DFT results

Crystal & System & Method & Remark & Result \\
\hline
SiO₂(101) (α-cristobalite, 4.9 single silanols/nm²) & band of the antisymmetric C-H stretch of CH3 bonded to C (4 modes per cell) at the reacting site after the step O-HfCl3* + iPrOH → O-HfCl2(OiPr)* + HCl (earlier: HfCl4 binds at O-H and loses Cl as HCl), in-plane cell area of 1.6 nm² & DFT (PBEsol) & another conformer than in r2SCAN+rVV10; the product may have lower forms & mean bond length ⟨r⟩ of the stretching bonds 1.103 Å \\
amorphous Si₃N₄ slab bearing 4.3 NH₂ and 4.3 NH per square nanometer of surface & band of the antisymmetric N-C stretch of CH3 bonded to N (mixed with the rock of CH3 bonded to N; the higher in wavenumber of 2 such; 3 modes per cell) at the reacting site after the step N-H* + Hf(NMe2)4 → N-Hf(NMe2)3* + HNMe2, in-plane cell area of 1.2 nm² & rev-vdW-DF2 & one small patch, and a learned potential made the glass; the product may have lower forms & mean bond length ⟨r⟩ of the stretching bonds 1.460 Å \\
amorphous HfO2 with 6.7 OH per nm² & band of the O-H stretch of OH bonded to two Hf (2 modes per cell) at the reacting site after the step O-H* + O-HfCl3* → (O)2HfCl2* + HCl (earlier: HfCl4 binds at O-H and loses Cl as HCl), 1.2 nm² cell & rev-vdW-DF2 & one small patch, and a learned potential made the glass; the product may have lower forms & mean bond length ⟨r⟩ of the stretching bonds 0.974 Å \\
OH-terminated amorphous InGaZnO₄ (6.9 OH nm⁻²) & band of the Si-O stretch of O bonded to Ga and Si (mixed with the Ga-O stretch of O bonded to Ga and Si; one mode per cell) at the reacting site before the step O-H* + O-SiMe2(NMe2)* → (O)2SiMe2* + HNMe2 (earlier: SiMe2(NMe2)2 binds at O-H and loses NMe2 as HNMe2), in-plane cell area of 1.2 nm² & r2SCAN+rVV10 & one small patch, and a learned potential made the glass & mean bond length ⟨r⟩ of the stretching bonds 1.624 Å; interatomic force constant along the bond axis, from the Cartesian Hessian 26.6 eV/Å²; band composition (share of the assigned motion) 64 % \\